Simulation summary

[PBEsol] SrCuAs (space group P63/mmc) (remark: without LO-TO splitting): ω_max(Γ) = 208 cm-1
[TASK] B₄Ca₂Co₄NO (space group Cmmm, no. 65), [100] axis strained by +2.4%, remaining dimensions unchanged: DOS within ~0.4 eV of EF = 0.487 states/eV per atom
[PBEsol] ordered Cd₀.₅Hg₀.₅Sn₀.₅Si₀.₅Bi₂ (space group I4̄, no. 82): heat of formation = 0.2 eV/atom
[PBEsol] Na4SeS3 (space group P3m1): heat of formation = -0.8 eV/atom
[OFR2] Ti2PdAu3 (space group P4mm): heat of formation = -0.6 eV/atom
[HSE12+SOC] GeRu₂SiY (space group I4mm, no. 107), +1% (001) biaxial strain: E(ε) − E(0) = 3.471 meV atom⁻¹, average of the two in-plane principal stresses (tension taken as positive) = 3.284 GPa
[r2SCAN] AlCa₃Ga₂NbO₁₄Si₂ (space group C2, no. 5): average distance d_avg from Al to the 4 nearest atoms = 1.771 Å, average distance d_avg from Ga to the 4 nearest atoms = 1.844 Å
[PBEsol] Ti2MoNi (space group P4/mmm): elastic stiffness constant C33 = 287.9 GPa, elastic stiffness constant C44 = 41.70 GPa, Poisson's ratio νH in the Hill approximation = 0.366, polycrystalline longitudinal sound velocity = 5.784 km/s, vt (polycrystal) = 2.657 km/s, θD from elastic constants = 367.7 K
[optB86b-vdW] CuGaGe (space group P4/nmm, no. 129): DOS within ~0.2 eV of EF = 0.374 states/eV per atom
[PBEsol] ordered Mo₀.₅W₀.₅O₂ (space group P4/mmm, no. 123): atomic volume = 10 Å3/atom
[r2SCAN] AlAs₂Ga₂N (space group P3m1, no. 156), fixed In₂AlNAs₂ cell: DOS within ~0.2 eV of EF = 0.106 states/eV per atom
[PBEsol] Ag₃PdSc₄ (space group P4/mmm, no. 123): heat of formation = -0.5 eV/atom